Computed values

compound  space group  functional  result
NpBr<sub>6</sub>Cl  C2/m  r2SCAN+rVV10  energy above hull 102 meV/atom; cohesive energy 2.88 eV/atom; density 4.09 g/cm³; formation energy with spin-orbit coupling -1.003 eV/atom
KAg₂PSe₄  I4̄2m  r2SCAN+rVV10  energy above hull 2 meV/atom; cohesive energy 3.16 eV/atom; density 4.93 g/cm³
Zn2PdF8  C2/m  DFT-r2SCAN  energy above hull 58 meV/atom; cohesive energy 3.31 eV/atom; density 4.96 g/cm³
Cm<sub>3</sub>SiS<sub>6</sub>Cl  P2<sub>1</sub>  DFT-r2SCAN  energy above hull 19 meV/atom; cohesive energy 5.08 eV/atom; density 6.67 g/cm³; net moment 0.00 μB per formula unit; formation energy with spin-orbit coupling -1.878 eV/atom